Simulation summary

We ran ωB97X-D3(BJ) on the gas-phase oxidative addition NbHCp2 + N2H4 → NbH(NH2)2Cp2 and found that its Hirshfeld charge q_Nb in reactant 1 is 0.39 e, its N-N bond length (reacting bond, second reactant) is 1.42 angstrom, its MBO(N–N) for the reacting bond in the second reactant is 1.08 and its Hirshfeld charge of the reacting N atom in the second reactant is -0.23 e.